{"compound": "Sr-Au-Bi compound Sr2Au3Bi", "space_group": "Fmmm, orthorhombic", "system": "neutral vacant Bi site (VBi), 36-atom host supercell", "method": "r2SCAN", "density of electronic states g(E) within roughly 0.4 eV on either side of the Fermi level [states/eV per atom]": 0.367}